{"formula": "reaction Co(tmeda)* + O* → Co(CH3N(CH3)CH2CHN(CH3)CH3)* + OH* on Co(0001)", "case": "tmeda: tetramethylethylenediamine", "xc": "r2SCAN+rVV10//rev-vdW-DF2", "remark": "this method puts whole depositions too far uphill", "reaction energy with each species adsorbed separately [eV]": 0.63}
{"formula": "otherwise clean adatom-reconstructed Si(111)-2×2 surface", "case": "reaction I* + H* → HI(g) (recombinative desorption) at an adatom and the nearest rest atom (Si-I and Si-H), 1.54 nm² surface cell", "xc": "HSE06-D3(BJ)//r2SCAN+rVV10", "remark": "not checked against measurements", "ΔE_rxn (separated products) [eV]": 2.86}
{"formula": "MgF2 (110)", "case": "ligand transfer F* + GaCl3 → Cl* + GaFCl2, which hands Cl to a top Mg atom (originally bonded to 5 F), 1.58 nm² surface cell", "xc": "rev-vdW-DF2//r2SCAN+rVV10", "remark": "not checked against measurements; the ligand ends on another atom", "energy of reaction between the separated reactants and the separated products [eV]": 0.75}
{"formula": "dissociation of adsorbed CHCO into adsorbed CHC and O on Ir(100)", "xc": "r2SCAN+rVV10//rev-vdW-DF2", "remark": "not checked against measurements", "reaction energy with each species adsorbed separately [eV]": -0.12}
{"formula": "reaction Al(MeCp)I* → AlI* + (MeCp)* on Al-terminated D023-ZrAl3(110)", "xc": "RPBE//rev-vdW-DF2", "remark": "this method puts whole depositions too far uphill", "reaction energy with each species adsorbed separately [eV]": 0.04}
{"formula": "dissociation of SiClN(C(CH3)(NCH3))(CH3)* into Me-amd* and SiCl* on Co/Si-terminated CoSi2(110)", "case": "Me-amd: N,N'-dimethylacetamidinate", "xc": "RPBE//rev-vdW-DF2", "remark": "not checked against measurements", "reaction energy with each species adsorbed separately [eV]": -0.93}
{"formula": "the reaction RuO(OH)* → RuO* + OH* on Al/Ru-terminated RuAl(110)", "xc": "rev-vdW-DF2", "remark": "this method puts whole depositions too far uphill", "reaction energy with each species adsorbed separately [eV]": 0.26}
{"formula": "reaction Hf(CH3O)(MeCp)2(CH3)* → Hf(CH3O)(MeCp)2* + CH3* on Si-terminated HfSi(210) (axes b < c < a)", "xc": "optB88-vdW//rev-vdW-DF2", "remark": "this method puts whole depositions too far uphill", "reaction energy with each species adsorbed separately [eV]": -0.16}